Calculated properties

[DFT-LDA] MnGeSe4 (space group P2/m), ↑↓↑↓ spin stacking of (100) planes: DOS within ~0.4 eV of EF = 0.444 states/eV per atom, maximum site-projected spin moment = 2.602 Bohr magnetons
[r²SCAN-L] CaCrCoC2 (space group I-4m2), ferromagnetic alignment: DOS within ~0.4 eV of EF = 0.549 states/eV per atom, near-EF spin polarization = -18.78 %
[rVV10] FeNb2S6 (space group Cc): DOS within ~0.4 eV of EF = 0.396 states/eV per atom, near-EF spin polarization = 11.27 %, maximum site-projected spin moment = 0.946 Bohr magnetons, ΔE relative to the Cm ordered structure (67% unlike pairs) = 39.71 meV per atom
[MS0] HfNb3Pt4Si4 (space group Pm): DOS within ~0.4 eV of EF = 0.482 states/eV per atom
[BEEF-vdW] Ti5VAg8 (space group Cmmm), +2.4% biaxial strain in the (001) plane (remark: not the ground state): DOS within ~0.4 eV of EF = 0.783 states/eV per atom, near-EF spin polarization = 13.11 %, maximum site-projected spin moment = 2.245 Bohr magnetons
[HSE] Zr2CrWTa4C8 (space group P-1), (001) in-plane biaxial strain of -1.5%: DOS within ~0.4 eV of EF = 0.227 states/eV per atom, near-EF spin polarization = -7.73 %, maximum site-projected spin moment = 2.517 Bohr magnetons, strain energy = 10.93 meV per atom, ⟨σ∥⟩ (tension positive) = -10.64 GPa
[GGA-PBEsol] TaTiPtAl3 (space group P-3m1), P-3m1 site ordering, fraction of unlike pairs = 62%: DOS within ~0.4 eV of EF = 0.672 states/eV per atom, total energy with respect to the P63mc-ordered phase = -6.468 meV per atom
[r²SCAN] Nb2Co2GeSi (space group Pmc21): DOS within ~0.4 eV of EF = 0.500 states/eV per atom
[GGA-PBEsol] Sc4Co2PdZn (space group R-3m), NM calculation: DOS within ~0.4 eV of EF = 0.680 states/eV per atom, energy relative to the ferromagnetically initialized state = 0.00 meV per Co atom
[r²SCAN] Sc2Hf5ZrN8 (space group I4/mmm): DOS within ~0.4 eV of EF = 0.277 states/eV per atom
[r²SCAN] MnNiZn6 (space group I4/mmm), at 3 gigapascals: DOS within ~0.4 eV of EF = 0.328 states/eV per atom, maximum site-projected spin moment = 3.304 Bohr magnetons
[OFR2] ZrB12 (space group Fm-3m), (111) in-plane biaxial strain of +2.4%: DOS within ~0.4 eV of EF = 0.105 states/eV per atom, strain energy = 16.09 meV per atom, ⟨σ∥⟩ (tension positive) = 13.47 GPa
[TASK] TiIr2 (space group I41/amd): DOS within ~0.4 eV of EF = 0.587 states/eV per atom
[v2-sregTM] InSb (space group Pmna), -3% uniaxial strain along [001]: DOS within ~0.4 eV of EF = 0.517 states/eV per atom
[rev-vdW-DF2] Si (space group Pm-3m), started as Pm-3m: DOS within ~0.4 eV of EF = 0.442 states/eV per atom
[r²SCAN] Mn4SnSe8 (space group R-3m), ↑↓↑↓ spin stacking of (10-10) planes: DOS within ~0.4 eV of EF = 0.433 states/eV per atom, near-EF spin polarization = -14.09 %, maximum site-projected spin moment = 4.009 Bohr magnetons, energy difference ΔE with respect to the ferromagnetically initialised state = 73.30 meV per Mn atom